Q: What does HSE06 + transition-state theory with r2SCAN prefactors give for H interstitial in amorphous InGaZnO4 (averaged across sites) (remark: a learned potential made the glass; not checked against measurements; in r2SCAN it would probably ionise first at some sites)?
A: The lg(k/s⁻¹) for the lowest-barrier H jump from metal to metal at 100 °C in charge state -1 is 2.6, the lg(k/s⁻¹) for the lowest-barrier H jump from metal to metal at 250 °C in charge state -1 is 5.6 and the lg(k/s⁻¹) for the lowest-barrier H jump from metal to metal at 400 °C in charge state -1 is 7.3.